At the rVV10 level, a sheet of HfPt2S3Se3 (Cm) (3 layers) (remark: doubtful) shows a CBM depth below vacuum of 5.38 eV.